Calculated properties

Formula, Case, Theory, Remark, "E_vac(modified) − E_vac(unmodified), each relative to the potential deep in the slab [eV]"
"4H-SiC(000-1), with one H on each top C atom, after adsorbing 6.1 H per nm²", 0.98 nm² cell, RPBE//r2SCAN+rVV10, "a rebuilt layer, which a real surface needn't reach; on the hexagonally stacked one of this polytype's two terraces; r2SCAN+rVV10 missed its lab check on level shifts", 0.41